DFT results

At the RPBE on rescaled r²SCAN geometries level, a pair of substitutional tantalum (replacing copper) and interstitial hydrogen atoms in Cu (space group Fm$\bar{3}$m) (supercell of 108 sites, pair distance 1.98 Å, 4 shared host neighbours, H with 5 neighbouring Cu) (remark: not checked against measurements) shows a pair binding energy (positive when binding is favorable) of 0.099 eV.
According to BEEF-vdW on rescaled rev-vdW-DF2 geometries, Zr in place of one Ru atom 2.1 Å below the Ru(0001) surface (remark: the same calculation in rev-vdW-DF2 missed its lab check on pure metals) has a substitution energy E$_{sub}$ (Zr on the Ru site, elemental solid reference states) of -0.80 eV and a solute segregation energy (zero at the corresponding site 4.2 Å deep, negative where this site is more stable) of -0.47 eV.
According to r²SCAN-D4/SMD//B3LYP-D4, the aqueous cleavage of the Si-H bond of Si(GeH3)F2-H (a cluster model of SiGe) by HF2⁻ (3 further explicit waters, etchant at 1 mol/L, associative path) (remark: this method missed its lab check) has a ΔG$_{RC}$ relative to isolated reactants (T = 25 °C) of 25.4 kJ mol⁻¹, a free energy of intermediate 1 (adduct) at 25 °C with respect to the separated reactants of -5.5 kJ mol⁻¹, a Gibbs energy change from the separated reactants to transition state 2 (formation of the Si–F bond accompanied by hydrogen transfer) at 25 °C of 17.5 kJ mol⁻¹, a relative Gibbs energy of the adduct INT2 (25 °C, separated reactants as zero) of 9.5 kJ mol⁻¹, a Gibbs energy of the third transition state relative to the separated reactants (Si-H breaks and H transfer, 25 °C) of 2.5 kJ/mol and a relative Gibbs energy of the post-reaction complex (25 °C, separated reactants as zero) of -116.4 kJ mol⁻¹.
According to DFT-LDA, zb-GaN:Ti with Ti on 18.8% of cation sites and compensating cation vacancies on 6.25% (zero external stress, random alloy modelled by one Ga$_{36}$Ti$_9$N$_{48}$ SQS) (remark: not checked against measurements) has an a-axis length of 4.477 Å.
According to r²SCAN-D4//ωB97X-D3(BJ), the gas-phase dissociative electron attachment e⁻ + NiCpH → NiH⁻ + Cp (remark: not checked against measurements; a ground state's spin is unsure) has a thermochemical reaction threshold ΔE(0 K) of 2.48 eV.
At the DFT (PBEsol) level, layered La-doped Pca2₁ ZrO$_2$, La on 6.25% of cation sites filling adjacent cation planes ⊥ b in turn, with compensating vacancies on 1.56% of O sites (mechanically free Zr$_{30}$La$_2$O$_{63}$ cell, single-domain switching, spacer layers turning polar and polar layers nonpolar) (remark: not checked against measurements) shows a polarisation switching barrier of 39.2 meV per formula unit, an energy difference between the reversed and initial states at fixed dopant positions of 15.0 meV per formula unit and a ferroelectric polarization P$_s$ along c, half of the total reversal 2P_s of 46.4 μC/cm².
At the harmonic transition-state theory on RPBE//rev-vdW-DF2 level, the reaction Ru(tmm)(CO)3* → Ru(CO)3* + tmm* on Ru/Si-terminated CsCl-type RuSi(110) (tmm: trimethylenemethane) (remark: the saddle is mainly another motion than the bond's breaking; the reactant is unbound in this method, so this means little) shows a log10 k$_{fwd}$ (s⁻¹) at 200 °C of -10.7, a log10 k$_{fwd}$ (s⁻¹) at 300 °C of -6.7 and a log10 k$_{fwd}$ (s⁻¹) at 400 °C of -4.0.
According to ωB97M-V//ωB97X-D3(BJ), the gas-phase ligand exchange SiHCl3 + AlH3 → SiH2Cl2 + AlH2Cl (remark: not checked against measurements) has a 298 K reaction enthalpy of -68.3 kJ mol⁻¹, a ΔG of reaction at 100 °C and 1 bar of -75.2 kJ mol⁻¹, a ΔG of reaction at 200 °C and 1 bar of -77.0 kJ mol⁻¹, a ΔG of reaction at 300 °C and 1 bar of -78.7 kJ mol⁻¹ and a ΔG of reaction at 400 °C and 1 bar of -80.4 kJ mol⁻¹.
According to LAK on r²SCAN geometries, a Zn atom (bonded to 4 O at 1.89 to 2.07 Å) in amorphous InGaZnO$_4$ (defect-free quenched configuration #4) (remark: such values missed their lab check; a learned potential made the glass) has a ⁶⁷Zn C_Q of -19.6 MHz.
At the rev-vdW-DF2 level, TaH2Cp adsorbed on Si-terminated TaSi2(10-12) (remark: this method missed its lab check; the surface itself rearranges) shows a formation energy relative to Ta(s), CH$_4$(g) and H$_2$(g) of 2.96 eV.
According to HSE06 on r²SCAN+rVV10 geometries, a free-standing Hf$_{0.5}$Zr$_{0.5}$O$_2$ slab (parent phase: monoclinic P21/c, orientation: ($\bar{1}$11), cation layers: 3) (alternating Hf/Zr layers, coverage of 4 H$_2$O per 44 Å² surface cell on each side) (remark: not checked against measurements; some molecules are loosely bound and turn easily; sensitive to the arrangement of H; the k-mesh can miss a band edge) has an ionisation energy (mean of both faces) of 6.34 eV, an E$_{vac}$ − E$_{CBM}$ averaged over both faces of 0.73 eV and a calculated band gap (counting any surface states) of 5.61 eV.
At the CCSD(T)//ωB97X-D3(BJ) level, dissociative electron attachment to gas-phase SiFBrI yielding F⁻ and SiBrI (remark: not checked against measurements) shows a thermochemical reaction threshold ΔE(0 K) of 1.32 eV.
At the LAK on r²SCAN geometries level, Ti-doped InGaZnO$_4$ (R3m, 11.1% of Ga sites substituted, 1.4×10²¹ cm⁻³) (Ga and Zn on separate crystal planes, periodically arranged neutral dopants, cell fixed to the undoped r2SCAN one, spin-orbit interaction omitted) (remark: not checked against measurements; the mass is rough, as the band is strongly mixed) shows a zone-folding-corrected Fermi velocity ratio v$_F$(doped)/v$_F$(undoped band) of 0.78.
According to r²SCAN + SOC + Boltzmann transport with a constant relaxation time, Pt$_3$Sb$_2$ (space group Ibam) (r²SCAN meta-GGA geometry, axes labelled b, a, c from longest to shortest) (remark: the same calculation in r2SCAN missed its lab check on Hall coefficients for a constant mean free path; the mean Hall coefficient's sign depends on the scattering that is assumed) has an ordinary Hall coefficient R$_0$ at 295 K in a weak field parallel to a (negative for electron-like carriers) of 4.58 ×10⁻¹⁰ m³/C, an ordinary R$_H$ at 295 K (H ∥ b, low-field limit, negative if electron-like) of 4.02 ×10⁻¹⁰ m³/C, an ordinary Hall coefficient R$_0$ in the low-field limit (T = 295 K, H ∥ c, negative for electrons) of 1.50 ×10⁻¹⁰ m³/C and an ordinary Hall coefficient R$_0$ in the weak-field limit at 295 K, averaged over directions (negative for electron-like carriers) of 3.36 ×10⁻¹⁰ m³/C.
According to rev-vdW-DF2, an ordered monolayer of the thiol C8H18S (R-SH → RS* + ½ H2, R = octyl) on clean iridium (111) surface (3.93 molecules per square nanometre, with 1 in the computational cell) (remark: this kind of calculation missed its lab check) has a film thickness from the topmost atom of the uncoated substrate to the topmost atom of the monolayer, ignoring hydrogen of 9.0 Å.
At the HSE06 ΔSCF on r²SCAN geometries level, a Zn atom (neighbours O at 1.85, 1.90 and 1.95 Å; nearest metal Zn at 3.03 Å; 2.69 Å from the defect) at an O vacancy (charge +2; the missing O was bonded to 2 In, 1 Ga and 1 Zn; nearest metals Ga at 2.1 Å, In at 2.4 Å, In at 2.5 Å, Zn at 2.7 Å and In at 3.0 Å) in a-InGaZnO (In:Ga:Zn = 4:2:3) (remark: not checked against measurements; a learned potential made the glass; without the cell's charged background, about 0.2 eV higher per unit of positive charge) shows a Zn 2p core-level binding energy shift relative to the Zn average in the defect-free film of 0.52 eV.
At the transition-state theory on rev-vdW-DF2//r²SCAN+rVV10 level, HfCl4 adsorbed on a full inhibitor layer of butylphosphonic acid (bound by BuPO3H2 → PC4H10O3* + H*; 3.8 per nm²) on bare C54-TiSi2(001) (1.57 nm² cell) (remark: not checked against measurements; the slab has a lower form; with estimated vibrations) shows an Arrhenius activation energy of molecular desorption at 250 °C of 0.97 eV, a log10 of the rate coefficient for molecular desorption in s⁻¹ at 150 °C of 6.0, a log10 of the rate coefficient for molecular desorption in s⁻¹ at 250 °C of 8.3 and a log10 of the rate coefficient for molecular desorption in s⁻¹ at 350 °C of 9.8.
At the rev-vdW-DF2//r²SCAN+rVV10 level, the reaction AsH2* → AsH* + H* (decomposition of an adsorbed fragment; the group's H moves to a surface As atom that is three or more bonds from its site, and its As atom bonds to a surface As atom that is three or more bonds from its site) at two bonded surface atoms (Ga-AsH2 and As-H) on otherwise clean GaAs(110) (1.35 nm² cell) (remark: not checked against measurements) shows a reaction energy (ΔE$_{rxn}$) of 1.35 eV and a ΔE to the best-site product found of 0.82 eV.
At the B2GP-PLYP-D3(BJ)//ωB97X-D3(BJ) level, the gas-phase dissociative electron attachment e⁻ + ReCl5 → ReCl4⁻ + Cl (remark: not checked against measurements) shows a thermochemical reaction threshold ΔE(0 K) of -0.64 eV.
At the r²SCAN+rVV10 level, t-ZrO$_2$:Tb (P42/nmc) with 6.25% Tb on the cation sublattice and 1.56% charge-compensating V_O on the O sublattice (zero external stress, random alloy modelled by one Zr$_{30}$Tb$_2$O$_{63}$ SQS) (remark: not checked against measurements; 4f levels left out) shows a calculated band gap (counting any defect levels) of 4.52 eV.
According to r²SCAN + a Boltzmann size-effect model, CrB-type HfAl ((001) single crystal, transport along [100], fully diffuse surface scattering (p = 0)) (remark: not checked against measurements; its bulk resistivity comes from a calculation that missed its lab check) has a resistivity at 295 K for a film thickness of 5 nm of 18.2 μΩ·cm, a resistivity at 295 K for a film thickness of 10 nm of 16.0 μΩ·cm and a resistivity at 295 K for a film thickness of 20 nm of 15.0 μΩ·cm.
According to r2SCAN meta-GGA, Au on Zn's site in wurtzite ZnO (space group P63mc) (charge +1) (remark: such values missed their lab check) has an O 1s binding-energy shift from the defect-free crystal in the initial-state approximation (average of 2 atoms 2.0 Å from the defect center) of 0.90 eV, an initial-state O 1s BE shift vs. pristine bulk (one atom at 2.1 Å from the defect center, lower-valued of 2 distinct environments there) of 1.21 eV, an initial-state O 1s core-level shift (CLS, binding-energy scale) from pristine bulk for one atom in the shell 2.1 Å from the defect center, higher in value of the shell's 2 site classes of 1.29 eV, an initial-state shift in O 1s core-electron binding energy (ΔCEBE) from its perfect-crystal value, for a single atom 2.5 Å from the defect center of -0.58 eV and an initial-state shift in O 1s core-electron binding energy (ΔCEBE) from its perfect-crystal value, for a single atom 3.3 Å from the defect center of 0.44 eV.
At the r²SCAN+rVV10 level, one Ar atom on free-standing monolayer h-BN with a six-atom hole (one ring) whose 6 rim atoms each carry one H (TS geometry for crossing the membrane) shows a deformation energy E$_{def}$ of the sheet of 0.91 eV and a total magnetic moment of 0.00 μB.
According to transition-state theory on r²SCAN+rVV10, the reaction GeCl4 → GeCl3* + Cl* on bare Ge(100), with buckled dimers (p(2×2)) (1.28 nm² cell, gas at 10 Pa) (remark: this method missed its lab check on sticking probabilities; a lower path may exist) has a log10(r$_{net}$ / s⁻¹) per site at 150 °C, competing reactions neglected of 2.5, a log10(r$_{net}$ / s⁻¹) per site at 250 °C, competing reactions neglected of 2.1, a log10(r$_{net}$ / s⁻¹) per site at 350 °C, competing reactions neglected of 1.9 and a log10(r$_{net}$ / s⁻¹) per site at 450 °C, competing reactions neglected of 1.7.
At the r2SCAN meta-GGA level, TaN (space group P-6m2) (WC-type structure, under a constant hydrostatic pressure of 8 GPa, in tension along [0001], other stresses relaxed, stress and strain counted from the hydrostatic state) (remark: past the first instability in r2SCAN) shows a bond distance r_Ta–N (bond with the largest elongation, ε$_{tensile}$ = 17.5%) of 2.357 Å, a bond distance r_Ta–N (bond with the largest elongation, ε$_{tensile}$ = 20%) of 2.381 Å, a bond distance r_Ta–N (bond with the largest elongation, ε$_{tensile}$ = 22.5%) of 2.407 Å, a bond distance r_Ta–N (bond with the largest elongation, ε$_{tensile}$ = 25%) of 2.432 Å, a bond distance r_Ta–N (bond with the largest elongation, ε$_{tensile}$ = 27.5%) of 2.458 Å and a bond distance r_Ta–N (bond with the largest elongation, ε$_{tensile}$ = 30%) of 2.485 Å.
According to r2SCAN meta-GGA, an O atom (bonded to 2 In and 2 Ga; 3.73 Å from the defect) at interstitial H (charge +1; as a hydroxyl; nearest metals In at 2.6 Å, In at 2.7 Å, In at 2.7 Å, In at 3.0 Å and Ga at 3.0 Å) in a-In-Ga-O (cation ratio In:Ga = 1:1) (remark: not checked against measurements; a learned potential made the glass; includes a lasting rearrangement of the glass; without the cell's charged background, about 0.2 eV higher per unit of positive charge; with the core hole its sign may differ) has an O 1s binding energy shift in the initial-state approximation, relative to the O mean in the pristine film of -0.33 eV and a ΔE$_B$(O 1s, initial state) with respect to the same site in the defect-free cell of -0.13 eV.
At the r²SCAN on r²SCAN+rVV10 geometries level, an N atom (in a molecule with no bond to the surface; bonded to 2 C and Si) of intact adsorbed SiH(NMe2)3 on amorphous SiO$_2$ surface with OH at an areal density of 4.1 nm⁻² (0.69 nm⁻² coverage) (remark: one small patch, and a learned potential made the glass; the surface is metastable, as it has a lower form) shows a ground-state Bader charge of N of -1.61 e, a Bader charge of N with the core hole (hole charge included) of -1.34 e and a number of electrons gained by the adsorbate on core-hole formation from Bader analysis, which overestimates the charge transfer of 0.06.
According to r2SCAN meta-GGA, Zr-alloyed polar Pca2₁ HfO$_2$ with Zr on 75% of cation sites (zero external stress, random alloy modelled by one Zr$_{24}$Hf$_8$O$_{64}$ SQS) (remark: not checked against measurements) has a B$_H$ of 210 GPa and a polycrystalline shear modulus in the Hill approximation of 110 GPa.
At the HSE06 hybrid DFT level, an adatom of Si on free-standing monolayer 2H-WSe2 shows a preferred charge state when the Fermi level lies at the middle of the band gap of 0.00 e, an upper end of the range of stable charges of 2 e and a most negative stable charge state of 0.00 e.
At the ωB97M-V//ωB97X-D3(BJ) level, the gas-phase dissociative ionization e⁻ + Mo(NtBu)Cl → Mo(NtBu)⁺ + Cl + 2 e⁻ (remark: not checked against measurements) shows a thermochemical reaction threshold ΔE(0 K) of 10.99 eV.
At the LAK on r²SCAN geometries level, a Zn atom (bonded to 4 O at 1.92 to 2.10 Å) in a-In-Zn-O (cation ratio In:Zn = 1:2) (defect-free quenched configuration #2) (remark: such values missed their lab check; a learned potential made the glass) shows a ⁶⁷Zn C_Q of 25.2 MHz.
According to optB88-vdW//rev-vdW-DF2, CO2 adsorbed on Rh(211) precovered with 15.0 O per nm² (1.07 nm² cell) (remark: the same calculation in rev-vdW-DF2 missed its lab check on clean surfaces; the surface itself rearranges; the search may have missed a lower arrangement of the layer) has an E$_{ads}$ (negative if bound) of -0.32 eV.